Calculated properties

single O vacancy near where noncrystalline Al₂O₃ meets the (001) face of SnO, 1.1 Å deep in a-Al₂O₃, measured from interface 1
functional: r2SCAN+rVV10
remark: one site in one model; one charge is only metastable; the same calculation in HSE06 missed its lab check
+1/0 trap level above the SnO valence band edge: -0.69 eV